Simulation summary

crystal, space group, system, theory, remark, result
TaW2Mo(110) surface, "F-43m, no. 216", 4.5-Å-thick slab, HLE17, doubtful, density of states within about 0.2 eV of the Fermi energy 0.911 states/eV per atom
V4C3, R-3m, "(11-20) surface, 4.3 Å film", HSE06 hybrid DFT, -, density of states within about 0.2 eV of the Fermi energy 0.339 states/eV per atom
RhPtCu4, "P4/mmm, no. 123", -, r2SCAN meta-GGA, -, density of states within about 0.2 eV of the Fermi energy 0.722 states/eV per atom
VRh, Cmmm, "(100) surface, 17.3 Å film", HSE06 hybrid DFT, -, density of states within about 0.2 eV of the Fermi energy 0.517 states/eV per atom
BaIr2Sn2, -, "(010)-oriented slab, thickness ≈ 12 Å, indices referred to the ordered cell", SOGGA, -, density of states within about 0.2 eV of the Fermi energy 0.544 states/eV per atom
Ta4Pd(010) surface, "Fmmm, no. 69", 9.0-Å-thick slab, rev-vdW-DF2, -, density of states within about 0.2 eV of the Fermi energy 0.996 states/eV per atom
Ta4Au(001) surface, "Fmmm, no. 69", 11.3-Å-thick slab, BEEF-vdW, -, density of states within about 0.2 eV of the Fermi energy 0.897 states/eV per atom
LaTe2S, "Cmcm, no. 63", -, rVV10, -, density of states within about 0.2 eV of the Fermi energy 0.178 states/eV per atom; VRH shear modulus G 24.62 GPa; isotropic Young's modulus in the Voigt–Reuss–Hill (VRH) scheme 62.54 GPa; Voigt-Reuss-Hill Poisson ratio ν_VRH 0.270
Mg3ZnAl3(10-10) surface, "P6_3/m, no. 176", 13.7-Å-thick slab, DFT (PBEsol), -, density of states within about 0.2 eV of the Fermi energy 0.382 states/eV per atom
TiIrZn2, "F-43m, no. 216", -, r²SCAN+SOC, -, density of states within about 0.2 eV of the Fermi energy 0.728 states/eV per atom; average vF 3.198 10⁵ m/s
MgYPt2, "Fm-3m, no. 225", -, r2SCAN meta-GGA, -, density of states within about 0.2 eV of the Fermi energy 0.459 states/eV per atom; average vF 8.004 10⁵ m/s
Ba2Pt6GaAs(11-20) surface, "R-3m, no. 166", 10.0-Å-thick slab, r²SCAN+SOC, -, density of states within about 0.2 eV of the Fermi energy 0.472 states/eV per atom
CaPd2PAs, "I4mm, no. 107", -, DFT (PBEsol), -, density of states within about 0.2 eV of the Fermi energy 0.367 states/eV per atom; VRH shear modulus G 40.09 GPa; isotropic Young's modulus in the Voigt–Reuss–Hill (VRH) scheme 107.5 GPa; elastic stiffness coefficient c11 173.0 GPa; elastic stiffness coefficient c12 57.63 GPa; elastic stiffness coefficient c13 94.80 GPa
FeZn(110) surface, "P4/mmm, no. 123", 7.1-Å-thick slab, DFT-LDA, -, density of states within about 0.2 eV of the Fermi energy 0.561 states/eV per atom; electron spin polarization in an energy window around EF -40.70 %; maximum local spin moment 2.712 Bohr magnetons
MgInAl(100) surface, "P4/nmm, no. 129", 9.3-Å-thick slab, r²SCAN+rVV10, doubtful, density of states within about 0.2 eV of the Fermi energy 0.402 states/eV per atom
rutile tungsten dioxide(101) surface, "P4_2/mnm, no. 136", 4.7-Å-thick slab, rev-vdW-DF2, -, density of states within about 0.2 eV of the Fermi energy 0.330 states/eV per atom
ZrIrSi, -, "(100)-oriented slab, with a thickness of about 13 Å", DFT (PBEsol), -, density of states within about 0.2 eV of the Fermi energy 0.668 states/eV per atom
RuCuAl3(110) surface, "I4mm, no. 107", 8.8-Å-thick slab, r2SCAN meta-GGA, doubtful, density of states within about 0.2 eV of the Fermi energy 0.345 states/eV per atom
ordered Ba0.5Sr0.5Al(110) surface, "Cmcm, no. 63", 13.1-Å-thick slab, r2SCAN meta-GGA, -, density of states within about 0.2 eV of the Fermi energy 0.901 states/eV per atom
Sn3Sb2As, "I4/mmm, no. 139", -, HSE06 hybrid DFT, -, density of states within about 0.2 eV of the Fermi energy 0.367 states/eV per atom
BaLaNi2As2, "P-3m1, no. 164", -, vdW-DF-C09, -, density of states within about 0.2 eV of the Fermi energy 0.499 states/eV per atom
ZrNiGe, "P6_3mc, no. 186", -, MGGAC, -, density of states within about 0.2 eV of the Fermi energy 0.252 states/eV per atom
Nb4W3, "R-3m, no. 166", -, r²SCAN+SOC, -, density of states within about 0.2 eV of the Fermi energy 0.789 states/eV per atom
NiHfAs2, P4/nmm, "(100) surface, 5.7 Å film", DFT-LDA, -, density of states within about 0.2 eV of the Fermi energy 0.599 states/eV per atom
CsCl-type neptunium arsenide(110) surface, "Pm-3m, no. 221", 7.3-Å-thick slab, DFT (PBEsol), -, density of states within about 0.2 eV of the Fermi energy 2.807 states/eV per atom; electron spin polarization in an energy window around EF 90.34 %; maximum local spin moment 3.923 Bohr magnetons
Zr3C, -, "(11-20) film, about 8 Å thick", HSE06 hybrid DFT, -, density of states within about 0.2 eV of the Fermi energy 0.691 states/eV per atom
Ba5Zn4Ga(101) surface, "P4/mmm, no. 123", 11.7-Å-thick slab, HISS, doubtful, density of states within about 0.2 eV of the Fermi energy 0.733 states/eV per atom
ZrRuAl, Cmcm, "(100) surface, 8.2 Å film", r2SCAN meta-GGA, -, density of states within about 0.2 eV of the Fermi energy 0.568 states/eV per atom
CaLaPd4Ga2(11-20) surface, "P-6m2, no. 187", 8.7-Å-thick slab, WC, -, density of states within about 0.2 eV of the Fermi energy 0.567 states/eV per atom
FePdAl2(110) surface, "P4/mmm, no. 123", 8.3-Å-thick slab, DFT (PBEsol), -, density of states within about 0.2 eV of the Fermi energy 0.710 states/eV per atom; electron spin polarization in an energy window around EF -34.51 %; maximum local spin moment 1.478 Bohr magnetons
LaScP2(11-20) surface, "R-3m, no. 166", 11.9-Å-thick slab, HSE06 hybrid DFT, -, density of states within about 0.2 eV of the Fermi energy 0.089 states/eV per atom
Pt5Al(110) surface, "P4/mmm, no. 123", 3.9-Å-thick slab, HSE06 hybrid DFT, -, density of states within about 0.2 eV of the Fermi energy 0.510 states/eV per atom